DFT results

Crystal; Symmetry; Case; Functional; Remark; Result
β-Ga2O3; C2/m; interstitial Cu; DD-RSH-CAM; "a lower state may be missing; the carriers may be the host's own; a charge may not be stable; a further charge may be stable; this method missed its lab check"; upper limit of the stable charge-state range 3 e
rutile GeO2; P42/mnm; Ta on Ge's site; r²SCAN with HSE06 band edges; "a further charge may be stable; this method missed its lab check"; "upper limit of the stable charge-state range 1 e; q_min (lowest stable charge state) 0.00 e"